Calculated properties

Task: estimate the PBEsol result for CoIr3Sb4Se4 (R3).
Answer: elastic stiffness constant C13 89.78 GPa, elastic stiffness constant C33 240.9 GPa, elastic stiffness constant C44 96.62 GPa, Voigt-Reuss-Hill Poisson ratio ν_VRH 0.247, polycrystalline longitudinal sound velocity 4.955 km s⁻¹ and polycrystalline transverse sound velocity 2.872 km s⁻¹

Q: What does GAM give for KAlSi (P-6m2)?
A: The elastic stiffness constant C13 is 2.10 GPa, the elastic stiffness constant C33 is 44.83 GPa, the elastic stiffness constant C44 is 10.98 GPa, the Voigt-Reuss-Hill Poisson ratio ν_VRH is 0.217, the polycrystalline longitudinal sound velocity is 5.968 km s⁻¹ and the polycrystalline transverse sound velocity is 3.588 km s⁻¹.

Task: estimate the HSE06 result for CoNiCd2 (P4/mmm).
Answer: elastic stiffness constant C13 106.7 GPa, elastic stiffness constant C33 158.6 GPa, elastic stiffness constant C44 92.45 GPa, Voigt-Reuss-Hill Poisson ratio ν_VRH 0.296, polycrystalline longitudinal sound velocity 4.574 km s⁻¹ and polycrystalline transverse sound velocity 2.464 km s⁻¹

Q: What does PBEsol give for MgLa2ZrO6 (R3)?
A: The elastic stiffness constant C13 is 56.72 GPa, the elastic stiffness constant C33 is 122.9 GPa, the elastic stiffness constant C44 is 69.66 GPa, the Voigt-Reuss-Hill Poisson ratio ν_VRH is 0.249, the polycrystalline longitudinal sound velocity is 5.705 km s⁻¹ and the polycrystalline transverse sound velocity is 3.300 km s⁻¹.

Task: estimate the PBEsol result for BaPdInSn (R3m).
Answer: elastic stiffness constant C13 35.44 GPa, elastic stiffness constant C33 59.55 GPa, elastic stiffness constant C44 22.70 GPa, free-carrier plasma energy averaged over all directions 4.107 eV, in-plane Drude plasma frequency 4.456 eV and c-axis unscreened plasma energy 3.299 eV

Task: estimate the PBEsol result for In2Ga3AlP6 (P-4m2).
Answer: elastic stiffness constant C13 58.92 GPa, elastic stiffness constant C33 118.7 GPa, elastic stiffness constant C44 55.12 GPa, Voigt-Reuss-Hill Poisson ratio ν_VRH 0.268, Vickers hardness (empirical model) 6.496 GPa and polycrystalline longitudinal sound velocity 5.734 km s⁻¹

Task: estimate the PBEsol result for Rb3AuBr2 (I4/mmm).
Answer: elastic stiffness constant C13 3.64 GPa, elastic stiffness constant C33 31.48 GPa, elastic stiffness constant C44 3.47 GPa, Voigt-Reuss-Hill Poisson ratio ν_VRH 0.292, polycrystalline longitudinal sound velocity 2.249 km s⁻¹ and polycrystalline transverse sound velocity 1.218 km s⁻¹

Q: What does PBEsol give for ScTl2InCl6 (R3)?
A: The elastic stiffness constant C13 is 15.46 GPa, the elastic stiffness constant C33 is 12.77 GPa, the elastic stiffness constant C44 is 7.17 GPa, the Voigt-Reuss-Hill Poisson ratio ν_VRH is 0.386, the polycrystalline longitudinal sound velocity is 2.261 km s⁻¹ and the polycrystalline transverse sound velocity is 0.974 km s⁻¹.